DFT results

We ran r2SCAN on La2Fe2MnRhSi4 in C222 (remark: doubtful: the cell isn't fully relaxed) and found that its electronic DOS in a window of about ±0.4 eV centered on the Fermi energy is 0.764 states/eV per atom, its spin polarization around the Fermi energy is -16.18 %, its maximum local spin moment is 3.360 μB and its energy of mixing ΔE_mix (reference states: LaFeRhSi₂ and LaFeMnSi₂, both in space group I-4m2) is 43.79 meV/atom.

We ran HISS on BaCa in P4/mmm and found that its volume per atom is 57.0 Å³/atom.

When YK₂BiSeS₃ in Pm is calculated with PBEsol (remark: without LO-TO splitting), the highest phonon wavenumber at q = 0 (without LO–TO splitting) is 249 cm-1.

When BaPdO₃ in P6₃22 is calculated with HSE06 (remark: doubtful: it includes the strain energy of another functional's geometry), the ΔEf is -1.43 eV per atom.

When ScLi2Sb in P4/mmm is calculated with r2SCAN, the ρλ perpendicular to the c-axis is 24.78 10⁻¹⁶ Ω m² and the ρλ along the c-axis is 62.24 10⁻¹⁶ Ω m².

When RbNaSb₂S₄ in C2 is calculated with SG4 (remark: without LO-TO splitting), the highest phonon wavenumber at q = 0 (without LO–TO splitting) is 330 cm-1.

When AlTe (aluminium monotelluride) in Fm-3m is calculated with HISS, the volume per atom is 24.4 Å³/atom.

When InGa3P2As2 in P3m1 (at 4 GPa) is calculated with WC, the calculated energy gap is 0.65 eV.

When FrPdH in Cmcm is calculated with BEEF-vdW, the bulk modulus B is 14 GPa.

We ran RPA@PBEsol on MnCoNiIn in F-43m (remark: doubtful: it includes the strain energy of another functional's geometry) and found that its ΔEf is -0.10 eV per atom.

We ran PBEsol on AlB2-type titanium diboride (uniaxial strain ε = -1.5% along [11-20]) (remark: without LO-TO splitting) and found that its highest phonon wavenumber at q = 0 (without LO–TO splitting) is 946 cm-1.

We ran HISS on NiCu2 in P-3m1 and found that its electronic DOS in a window of about ±0.4 eV centered on the Fermi energy is 0.351 states/eV per atom.

When Ge₃N₄ (trigermanium tetranitride) in P31c (uniaxial strain ε = -2.4% along [11-20]) is calculated with PBEsol, the σ_uniaxial (tensile > 0) is -5.612 GPa.

We ran PBEsol on MnPt₂Ga in P4/mmm (remark: not the ground state) and found that its total magnetic moment per atom is 1.03 μ_B/atom.

We ran PET-MAD-S 1.6 (machine-learned potential) on NaBaTeF in P4/nmm and found that its ΔEf is -2.56 eV per atom.

We ran PBEsol on Zr6WPt in I4/mmm and found that its bulk modulus B is 123 GPa.

We ran r2SCAN on La₂Zr₂BiPb in Imma and found that its volume per atom is 29.8 Å³/atom.

We ran PBEsol on Al₂SnTe in I-42d (remark: doubtful) and found that its hole eff. mass (directional harmonic avg.) is 0.179 mₑ.

We ran MS-B86bl on Ca4PBiBrCl in P2/m and found that its ΔEf is -1.43 eV per atom.

When HgZn4Te5 in R3m (at 2 GPa) is calculated with HSE06, the volume per atom is 29.1 Å³/atom.

We ran PBEsol on Ti2C in Cmcm (on the lattice of Ti2O) and found that its electron-phonon coupling parameter is 0.339 and its electronic mean free path at room temperature is 5.778 nm.

We ran HSE06 on cubic calcium zirconium hexafluoride in Fm-3m (ε_biax = +0.8% in the (001) plane) and found that its calculated energy gap is 9.20 eV.

We ran r2SCAN on GaAlN₂ in P4/nmm (8 GPa) (remark: without LO-TO splitting) and found that its highest phonon wavenumber at q = 0 (without LO–TO splitting) is 777 cm-1.

We ran vdW-DF-C09 on InGaAlN₃ in P3m1 and found that its calculated energy gap is 0.90 eV.

We ran rMS-RPBEl on HfZr₂Cu in P4/mmm (ε_biax = +1.6% in the (001) plane) and found that its electronic DOS in a window of about ±0.2 eV centered on the Fermi energy is 0.927 states/eV per atom, its Fermi-surface average of vF is 2.852 10⁵ m/s, its E(ε) − E(0) is 4.459 meV/atom and its average in-plane stress (tensile positive) is 2.176 GPa.

When La₂PtZn in Amm2 is calculated with PET-OMAD-S (machine-learned potential) (remark: doubtful: it relaxed to a cell whose proportions differ from the given one's by over 8%), the ΔEf is -0.76 eV per atom.

We ran HSE06 on K₂CaCdBiSb in I2₁2₁2₁ and found that its volume per atom is 35.9 Å³/atom.

We ran HSE03 on InGaMgO4 in Imma and found that its calculated minimum direct band gap is 3.654 eV.

We ran HSE06 on Sr2Zn4GaSnGe2 in Amm2 and found that its ΔEf is -0.39 eV per atom.

We ran OFR2 on CdZn₃S₂Se₂ in Amm2 and found that its ΔEf is -0.77 eV per atom.

We ran PBEsol+DMFT on Hf₃NbCN₂ in I4mm and found that its largest screened d-shell local moment in the paramagnetic phase is 0.106 μB, its maximum equal-time d-shell moment is 1.642 μB and its quasiparticle mass enhancement 1/Z is 1.038.

When Hg₃SSe₂ in P3m1 (8 GPa) is calculated with r2SCAN, the ΔV/V0 is -10.97 %.